We ran r2SCAN+rVV10 on VNbTe2Cl6O2F8 in No. 6 and found that its modulus of rigidity (G) is 13 GPa and its Young's modulus of elasticity is 32 GPa.
We ran r2SCAN meta-GGA on NaAgAl3Si in P4/nmm and found that its modulus of rigidity (G) is 32 GPa and its Young's modulus of elasticity is 82 GPa.
When titanium orthosilicate (TiSiO4) in No. 65 is calculated with r2SCAN meta-GGA, the modulus of rigidity (G) is 161 GPa and the Young's modulus of elasticity is 403 GPa.
When ZnHg2Tl2S4 in No. 15 is calculated with r2SCAN+rVV10, the modulus of rigidity (G) is 16 GPa and the Young's modulus of elasticity is 41 GPa.
When Cu7Mn in No. 12 is calculated with r2SCAN meta-GGA, the modulus of rigidity (G) is 56 GPa and the Young's modulus of elasticity is 149 GPa.
We ran r2SCAN meta-GGA on HfN in P63/mmc and found that its modulus of rigidity (G) is 190 GPa and its Young's modulus of elasticity is 464 GPa. Measurements on HfN (cubic, Fm-3m) find a shear modulus of 202 GPa. Measurements on HfN (fcc, Fm-3m) find a Young's modulus of 530 GPa.
When IrPt2TeSe5 in No. 10 is calculated with r2SCAN meta-GGA, the modulus of rigidity (G) is 28 GPa and the Young's modulus of elasticity is 72 GPa.
We ran r2SCAN+rVV10 on Bi2Pb3Te6 in No. 12 and found that its modulus of rigidity (G) is 21 GPa and its Young's modulus of elasticity is 53 GPa.
When alpha-zirconium is calculated with r2SCAN+D4, the modulus of rigidity (G) is 41 GPa and the Young's modulus of elasticity is 108 GPa. Experimentally, it has a shear modulus of 33 GPa (hexagonal) and a Young's modulus of 98 GPa (hcp).
When HfMgSe2 in No. 194 is calculated with r2SCAN+rVV10, the modulus of rigidity (G) is 58 GPa and the Young's modulus of elasticity is 145 GPa.
When Sr6Ge5N2 in No. 59 is calculated with r2SCAN+rVV10, the modulus of rigidity (G) is 35 GPa and the Young's modulus of elasticity is 85 GPa.
When Ga3Co3O8 in No. 166 is calculated with r2SCAN meta-GGA, the modulus of rigidity (G) is 82 GPa and the Young's modulus of elasticity is 216 GPa.
We ran r2SCAN meta-GGA on NbTiZn2O6 in No. 148 and found that its modulus of rigidity (G) is 41 GPa and its Young's modulus of elasticity is 110 GPa.
We ran r2SCAN+U on CuLiO2 in No. 166 and found that its modulus of rigidity (G) is 82 GPa and its Young's modulus of elasticity is 204 GPa.
We ran r2SCAN meta-GGA on Pd3CoNaCs2Te6 in No. 166 and found that its modulus of rigidity (G) is 16 GPa and its Young's modulus of elasticity is 41 GPa.
When Ni4TiH in No. 83 is calculated with r2SCAN meta-GGA, the modulus of rigidity (G) is 91 GPa and the Young's modulus of elasticity is 240 GPa.
We ran r2SCAN meta-GGA on monoclinic rubidium molybdate and found that its modulus of rigidity (G) is 10 GPa and its Young's modulus of elasticity is 28 GPa.
When FeCoB2 in Pmc21 is calculated with DFT (PBEsol), the modulus of rigidity (G) is 148.8 GPa and the Young's modulus of elasticity is 387 GPa.
We ran r2SCAN+rVV10 on AlAsTe in No. 62 and found that its modulus of rigidity (G) is 16 GPa and its Young's modulus of elasticity is 38 GPa.
We ran r2SCAN meta-GGA on pyrochlore gadolinium pyrogermanate and found that its modulus of rigidity (G) is 116 GPa and its Young's modulus of elasticity is 295 GPa.
We ran r2SCAN+rVV10 on iron arsenic sulfide (FeAsS) in No. 14 and found that its modulus of rigidity (G) is 133 GPa and its Young's modulus of elasticity is 312 GPa.
When Ni5SiO8 in F-43m is calculated with r2SCAN+U, the modulus of rigidity (G) is 82 GPa and the Young's modulus of elasticity is 217 GPa.
When spinel GeSi2N4 is calculated with DFT (PBEsol), the modulus of rigidity (G) is 219 GPa and the Young's modulus of elasticity is 521 GPa.
When Fe2Co in C2/m is calculated with r2SCAN meta-GGA, the modulus of rigidity (G) is 107 GPa and the Young's modulus of elasticity is 273 GPa.
We ran r2SCAN meta-GGA on Mn4CoN5 in No. 87 and found that its modulus of rigidity (G) is 124 GPa and its Young's modulus of elasticity is 317 GPa.
We ran r2SCAN meta-GGA on NiMoB in No. 62 and found that its modulus of rigidity (G) is 164 GPa and its Young's modulus of elasticity is 418 GPa.
We ran r2SCAN meta-GGA on Pd2Ba3S in No. 65 and found that its modulus of rigidity (G) is 17 GPa and its Young's modulus of elasticity is 45 GPa.
We ran r2SCAN+rVV10 on lithium niobite (LiNbO2) in No. 160 and found that its modulus of rigidity (G) is 90 GPa and its Young's modulus of elasticity is 229 GPa.
When Bi6CaS4 in No. 164 is calculated with r2SCAN meta-GGA, the modulus of rigidity (G) is 13 GPa and the Young's modulus of elasticity is 33 GPa.
We ran r2SCAN+U on delafossite CuRhO2 in R-3m and found that its modulus of rigidity (G) is 46 GPa and its Young's modulus of elasticity is 127 GPa.
We ran r2SCAN meta-GGA on Al7YN8 in No. 8 and found that its modulus of rigidity (G) is 93 GPa and its Young's modulus of elasticity is 240 GPa.
We ran r2SCAN meta-GGA on Gd3ScO in Pm-3m and found that its modulus of rigidity (G) is 35 GPa and its Young's modulus of elasticity is 89 GPa.